Computed values

At the SevenNet-0 (machine-learned potential) level, a neutral gold-on-indium antisite in Ca₃Au₄Zn₂In₂ (P3̄m1) (33-atom simulation cell, with respect to the elemental phases) shows an E_form of 0.20 eV. At the LDA level, a neutral yttrium-site vacancy in Y₂GaSi₂ (P4/mbm) (30-atom simulation cell, with respect to the elemental phases) (remark: doubtful: it includes the strain energy of another functional's geometry) shows an E_form of 3.92 eV. According to r2SCAN, a neutral chlorine interstitial in LiBaInCl₆ (P312) (27-atom simulation cell, with respect to the elemental phases) has an E_form of 0.67 eV. According to r2SCAN, a neutral silicon-site vacancy in Ta₅Si₃N (P6₃/mcm) (36-atom simulation cell, with respect to the elemental phases) has an E_form of 2.77 eV. According to HSE06, a neutral Se vacancy (next to 3 Pb and 3 Sn) in Pb2SnSeTe2 (P1) (24-atom cell, from the pure elements) (remark: doubtful: it includes the strain energy of another functional's geometry) has an E_form of 2.32 eV. At the rVV10 level, a neutral fluorine-site vacancy (site 2 of 3) in PdF₅ (C2/c) (supercell of 36 atoms, under palladium-rich conditions) shows an E_form of 0.08 eV. At the r²SCAN+SOC level, a neutral carbon-site vacancy (next to 6 Hf) in Hf₂Zr₂C₃O (R3̄m) (32-atom simulation cell, with respect to the elemental phases) (remark: doubtful: it includes the strain energy of another functional's geometry) shows an E_form of 1.72 eV. At the PET-OMat-S (machine-learned potential) level, a neutral silver-site vacancy in RuAgCuO₄ (Imma) (28-atom simulation cell, with respect to the elemental phases) shows an E_form of 0.46 eV. At the LDA level, a neutral N interstitial in VNi2Ga (P63/mmc) (32-atom cell, from the pure elements) (remark: doubtful: it includes the strain energy of another functional's geometry) shows an E_form of -1.40 eV. According to PBEsol, a neutral copper-on-magnesium antisite in Mg₃Y₃AgCuZn (P6̄) (27-atom simulation cell, with respect to the elemental phases) has an E_form of 0.38 eV. According to LDA, a neutral scandium interstitial in discandium carbide (Sc₂C) (R3̄m) (supercell of 36 atoms, under scandium-rich conditions) (remark: doubtful: it includes the strain energy of another functional's geometry) has an E_form of 2.54 eV. At the HSE06 level, a neutral platinum-on-palladium antisite in PtPdF₅ (C2/c) (28-atom simulation cell, with respect to the elemental phases) (remark: doubtful: it includes the strain energy of another functional's geometry) shows an E_form of -0.43 eV.